## LuNi0.25Rh0.75O3 [P21/c], random alloy
r2SCAN+U results
heat of formation: -2.51 eV atom⁻¹

## SrGd1.25Y0.75O4 [Pnma], random alloy
DFT-r2SCAN results
heat of formation: -3.55 eV atom⁻¹

## Pm2Ni3OsGe4 (promethium nickel osmium germanide) [#115]
DFT-r2SCAN results
heat of formation: -0.66 eV atom⁻¹

## millerite (NiS)
DFT-r2SCAN results
heat of formation: -0.45 eV atom⁻¹
observed: formation enthalpy = -82 kJ/mol (millerite, 298.15 K)

## Ni1.5Co0.5B [#140], random solid solution
DFT-r2SCAN results
heat of formation: -0.24 eV atom⁻¹

## Fe3B0.25C0.75 [#62], random solid solution
DFT-r2SCAN results
heat of formation: 0.08 eV atom⁻¹

## Ca0.125Y0.875TiO3 [#62], random solid solution
r2SCAN+U results
heat of formation: -3.58 eV atom⁻¹

## Cr0.278V0.722Si2 [#180], random solid solution
DFT-r2SCAN results
heat of formation: -0.40 eV atom⁻¹

## Hg4TeSeS2 [I-42m]
r2SCAN+rVV10 results
heat of formation: -0.18 eV atom⁻¹

## CaTi0.375V0.625O3 [#62], random solid solution
r2SCAN+U results
heat of formation: -3.13 eV atom⁻¹

## CuB0.5Ga0.5Se2 [#122], random solid solution
DFT-r2SCAN results
heat of formation: -0.35 eV atom⁻¹

## Y1.75Gd0.25WO6 [#19], random solid solution
DFT-r2SCAN results
heat of formation: -3.30 eV atom⁻¹

## IrVTe4 (iridium vanadium telluride) [#8]
r2SCAN+rVV10 results
heat of formation: -0.38 eV atom⁻¹

## GdGa0.125V0.875O3 [#62], random solid solution
r2SCAN+U results
heat of formation: -3.21 eV atom⁻¹

## Mg0.244Zn0.756Se [F-43m], random alloy
r2SCAN+rVV10 results
heat of formation: -0.97 eV atom⁻¹

## Eu0.167Bi1.833Te3 [#166], random solid solution
r2SCAN+rVV10 results
heat of formation: -0.36 eV atom⁻¹